First-principles data

With r2SCAN+rVV10, we obtain for the (101) surface of ZrMnGe2 (space group P4/nmm) (10.4 Å film) a N(E) within ~0.2 eV of EF of 0.499 states/eV per atom, a spin polarization near EF of 15.39 % and a max. atomic spin moment ms of 3.971 Bohr magnetons. With OFR2, we obtain for LaZn2GaAl (space group Imm2, No. 44) a N(E) within ~0.2 eV of EF of 0.290 states/eV per atom. Calculations on the (100) surface of La2Ir2Cu (space group Immm) (6.4 Å film) with r2SCAN (remark: doubtful) yield a N(E) within ~0.2 eV of EF of 0.675 states/eV per atom. Calculations on Sr2NiGe (space group R3m, No. 160) with r2SCAN yield a N(E) within ~0.2 eV of EF of 0.829 states/eV per atom and an average Fermi velocity of 2.694 10⁵ m/s. With HSE06, we obtain for a (001)-oriented Co2PtNi8 surface (space group C2/m, No. 12) (10.7 Å slab) (remark: doubtful: the cells may be in different spin or electronic states, so their differences needn't come from the stated change) a N(E) within ~0.2 eV of EF of 0.209 states/eV per atom, a spin polarization near EF of 13.73 % and a max. atomic spin moment ms of 2.296 Bohr magnetons. Calculations on a (001)-oriented Ta5WMo6 surface (space group Immm, No. 71) (20.3 Å slab) with HSE06 yield a N(E) within ~0.2 eV of EF of 0.575 states/eV per atom. Calculations on MgTaIr2 (space group P4/mmm) with PBEsol yield a N(E) within ~0.2 eV of EF of 0.567 states/eV per atom and an average Fermi velocity of 5.811 10⁵ m/s. With r2SCAN, we obtain for a (100)-oriented LaZrSi surface (space group P4/nmm, No. 129) (4.3 Å slab) a N(E) within ~0.2 eV of EF of 1.576 states/eV per atom. With optB88-vdW, we obtain for a (110)-oriented TiNb2 surface (space group I4/mmm, No. 139) (11.5 Å slab) a N(E) within ~0.2 eV of EF of 1.672 states/eV per atom. With r2SCAN, we obtain for a (10-10)-oriented film of Sc3RuPt2 (approximately 12 Å thick, {211} in cubic notation, with palladium replacing the outermost platinum) a N(E) within ~0.2 eV of EF of 0.494 states/eV per atom. Calculations on Sc2Co2Si (space group Immm, No. 71) with TM yield a N(E) within ~0.2 eV of EF of 0.892 states/eV per atom. Calculations on Ti6CSb2 (space group Fm-3m, No. 225) with r2SCAN yield a N(E) within ~0.2 eV of EF of 0.936 states/eV per atom, a G_VRH of 27.42 GPa, an E_VRH of 77.25 GPa, a C11 of 145.3 GPa, a C12 of 138.6 GPa and a C44 of 76.18 GPa. With r2SCAN+SOC, we obtain for Zr3AuC (space group Cmcm, No. 63) a N(E) within ~0.2 eV of EF of 0.532 states/eV per atom. With PBEsol, we obtain for dibarium nitride (space group R-3m, No. 166) a N(E) within ~0.2 eV of EF of 0.666 states/eV per atom and an average Fermi velocity of 2.808 10⁵ m/s. Calculations on a (010)-oriented K2N2F surface (space group C2/m, No. 12) (3.8 Å slab) with r2SCAN yield a N(E) within ~0.2 eV of EF of 0.951 states/eV per atom. Calculations on the (100) surface of Ba3LaO4 (space group I4/mmm) (8.0 Å film) with r2SCAN+D4 yield a N(E) within ~0.2 eV of EF of 0.436 states/eV per atom.